## CaCu$_3$O$_4$ in Pm$\bar{3}$n, (100) surface
r2SCAN+U+rVV10 results
γ$_{surf}$: 1.71 J/m^2

## lithium bichromate in P$\bar{1}$
DFT-HSE06 results
computed bandgap: 3.83 eV

## cubic perovskite AgMgF3 in Pm-3m
evGW0 results
computed bandgap: 6.35 eV

## Hf2Zr3Ge5 in I4/mmm
DFT-r2SCAN results
mean formation energy of a set of vacancies: 2.81 eV